crystal; symmetry; system; theory; result
Sr4Ni11O25; P-1; element: Ni; a learned potential, harmonic, on a structure that the potential relaxed and DFT didn't; "lowest optical phonon at Γ (negative if imaginary) by a learned potential 26 cm⁻¹; highest phonon at Γ without the LO shift by a learned potential 717 cm⁻¹; lowest phonon among the waves that double the cell (negative if imaginary) by a learned potential 13 cm⁻¹; most imaginary phonon (negative, or 0 if there is none) by a learned potential 0 cm⁻¹; top of the phonon spectrum by a learned potential 717 cm⁻¹; mean phonon frequency by a learned potential 414 cm⁻¹"
Na3Sc4Ti2O8; R-3m; element: Ti; PET-MAD, harmonic (on a structure that the potential relaxed and DFT didn't); "lowest optical phonon at Γ (negative if imaginary) by a learned potential 52 cm⁻¹; highest phonon at Γ without the LO shift by a learned potential 619 cm⁻¹; lowest phonon among the waves that double the cell (negative if imaginary) by a learned potential 26 cm⁻¹; most imaginary phonon (negative, or 0 if there is none) by a learned potential 0 cm⁻¹; top of the phonon spectrum by a learned potential 636 cm⁻¹; mean phonon frequency by a learned potential 323 cm⁻¹"
Ba3Sc4O9; I4/mmm; -; PET-MAD, harmonic (on a structure that the potential relaxed and DFT didn't); "lowest optical phonon at Γ (negative if imaginary) by a learned potential 56 cm⁻¹; highest phonon at Γ without the LO shift by a learned potential 801 cm⁻¹; lowest phonon among the waves that double the cell (negative if imaginary) by a learned potential 31 cm⁻¹; most imaginary phonon (negative, or 0 if there is none) by a learned potential 0 cm⁻¹; top of the phonon spectrum by a learned potential 801 cm⁻¹; mean phonon frequency by a learned potential 298 cm⁻¹"
Be4SiN4; Pmm2; -; a learned potential, harmonic, on a structure that the potential relaxed and DFT didn't; "lowest optical phonon at Γ (negative if imaginary) by a learned potential 315 cm⁻¹; highest phonon at Γ without the LO shift by a learned potential 1081 cm⁻¹; lowest phonon among the waves that double the cell (negative if imaginary) by a learned potential 191 cm⁻¹; most imaginary phonon (negative, or 0 if there is none) by a learned potential 0 cm⁻¹; top of the phonon spectrum by a learned potential 1176 cm⁻¹; mean phonon frequency by a learned potential 650 cm⁻¹"
Ag3BiS3; P-1; -; PET-MAD, harmonic, on a structure that the potential relaxed and DFT didn't; "lowest optical phonon at Γ (negative if imaginary) by a learned potential 27 cm⁻¹; highest phonon at Γ without the LO shift by a learned potential 294 cm⁻¹; lowest phonon among the waves that double the cell (negative if imaginary) by a learned potential 16 cm⁻¹; most imaginary phonon (negative, or 0 if there is none) by a learned potential 0 cm⁻¹; top of the phonon spectrum by a learned potential 306 cm⁻¹; mean phonon frequency by a learned potential 132 cm⁻¹"
KNi2O4; R-3m; -; PET-OMat, harmonic (on a structure that the potential relaxed and DFT didn't); "lowest optical phonon at Γ (negative if imaginary) by a learned potential 188 cm⁻¹; highest phonon at Γ without the LO shift by a learned potential 601 cm⁻¹; lowest phonon among the waves that double the cell (negative if imaginary) by a learned potential 73 cm⁻¹; most imaginary phonon (negative, or 0 if there is none) by a learned potential 0 cm⁻¹; top of the phonon spectrum by a learned potential 613 cm⁻¹; mean phonon frequency by a learned potential 364 cm⁻¹"
iron oxybromide; Pmmn; -; PET-OMat, harmonic (on a structure that the potential relaxed and DFT didn't); "lowest optical phonon at Γ (negative if imaginary) by a learned potential 58 cm⁻¹; highest phonon at Γ without the LO shift by a learned potential 597 cm⁻¹; lowest phonon among the waves that double the cell (negative if imaginary) by a learned potential 16 cm⁻¹; most imaginary phonon (negative, or 0 if there is none) by a learned potential 0 cm⁻¹; top of the phonon spectrum by a learned potential 597 cm⁻¹; mean phonon frequency by a learned potential 240 cm⁻¹"
Tl7Cu2F11; Amm2; -; a learned potential, harmonic, on a structure that the potential relaxed and DFT didn't; "lowest optical phonon at Γ (negative if imaginary) by a learned potential 15 cm⁻¹; highest phonon at Γ without the LO shift by a learned potential 517 cm⁻¹; lowest phonon among the waves that double the cell (negative if imaginary) by a learned potential -33 cm⁻¹; most imaginary phonon (negative, or 0 if there is none) by a learned potential -33 cm⁻¹; top of the phonon spectrum by a learned potential 542 cm⁻¹"
NaNi2BeAs; I4/mmm; -; PET-OMat, harmonic (on a structure that the potential relaxed and DFT didn't); "lowest optical phonon at Γ (negative if imaginary) by a learned potential 93 cm⁻¹; highest phonon at Γ without the LO shift by a learned potential 462 cm⁻¹; lowest phonon among the waves that double the cell (negative if imaginary) by a learned potential 31 cm⁻¹; most imaginary phonon (negative, or 0 if there is none) by a learned potential 0 cm⁻¹; top of the phonon spectrum by a learned potential 462 cm⁻¹; mean phonon frequency by a learned potential 228 cm⁻¹"
Cs4Pu3O12; C2/m; -; PET-OMat, harmonic, on a structure that the potential relaxed and DFT didn't; "lowest optical phonon at Γ (negative if imaginary) by a learned potential 29 cm⁻¹; highest phonon at Γ without the LO shift by a learned potential 770 cm⁻¹; lowest phonon among the waves that double the cell (negative if imaginary) by a learned potential -153 cm⁻¹; most imaginary phonon (negative, or 0 if there is none) by a learned potential -153 cm⁻¹; top of the phonon spectrum by a learned potential 808 cm⁻¹"
NdC4SeI; Pm; -; a learned potential, harmonic, on a structure that the potential relaxed and DFT didn't; "lowest optical phonon at Γ (negative if imaginary) by a learned potential 8 cm⁻¹; highest phonon at Γ without the LO shift by a learned potential 1654 cm⁻¹; lowest phonon among the waves that double the cell (negative if imaginary) by a learned potential 3 cm⁻¹; most imaginary phonon (negative, or 0 if there is none) by a learned potential 0 cm⁻¹; top of the phonon spectrum by a learned potential 1686 cm⁻¹; mean phonon frequency by a learned potential 585 cm⁻¹"
ThTi2N4; R-3m; -; PET-MAD, harmonic, on a structure that the potential relaxed and DFT didn't; "lowest optical phonon at Γ (negative if imaginary) by a learned potential 118 cm⁻¹; highest phonon at Γ without the LO shift by a learned potential 801 cm⁻¹; lowest phonon among the waves that double the cell (negative if imaginary) by a learned potential 42 cm⁻¹; most imaginary phonon (negative, or 0 if there is none) by a learned potential 0 cm⁻¹; top of the phonon spectrum by a learned potential 802 cm⁻¹; mean phonon frequency by a learned potential 369 cm⁻¹"
Sc5CAs3; P63/mcm; -; PET-OMat, harmonic (on a structure that the potential relaxed and DFT didn't); "lowest optical phonon at Γ (negative if imaginary) by a learned potential 50 cm⁻¹; highest phonon at Γ without the LO shift by a learned potential 609 cm⁻¹; lowest phonon among the waves that double the cell (negative if imaginary) by a learned potential 45 cm⁻¹; most imaginary phonon (negative, or 0 if there is none) by a learned potential 0 cm⁻¹; top of the phonon spectrum by a learned potential 609 cm⁻¹; mean phonon frequency by a learned potential 211 cm⁻¹"
BaHgO2; P63/mmc; -; PET-MAD, harmonic (on a structure that the potential relaxed and DFT didn't); "lowest optical phonon at Γ (negative if imaginary) by a learned potential 25 cm⁻¹; highest phonon at Γ without the LO shift by a learned potential 748 cm⁻¹; lowest phonon among the waves that double the cell (negative if imaginary) by a learned potential 13 cm⁻¹; most imaginary phonon (negative, or 0 if there is none) by a learned potential 0 cm⁻¹; top of the phonon spectrum by a learned potential 748 cm⁻¹; mean phonon frequency by a learned potential 234 cm⁻¹"
K2Tl8Se5; C2; -; a learned potential, harmonic, on a structure that the potential relaxed and DFT didn't; "lowest optical phonon at Γ (negative if imaginary) by a learned potential 14 cm⁻¹; highest phonon at Γ without the LO shift by a learned potential 155 cm⁻¹; lowest phonon among the waves that double the cell (negative if imaginary) by a learned potential -13 cm⁻¹; most imaginary phonon (negative, or 0 if there is none) by a learned potential -13 cm⁻¹; top of the phonon spectrum by a learned potential 162 cm⁻¹"
Ra3Bi2O7; I4/mmm; -; PET-MAD, harmonic (on a structure that the potential relaxed and DFT didn't); "lowest optical phonon at Γ (negative if imaginary) by a learned potential 17 cm⁻¹; highest phonon at Γ without the LO shift by a learned potential 442 cm⁻¹; lowest phonon among the waves that double the cell (negative if imaginary) by a learned potential -96 cm⁻¹; most imaginary phonon (negative, or 0 if there is none) by a learned potential -96 cm⁻¹; top of the phonon spectrum by a learned potential 517 cm⁻¹"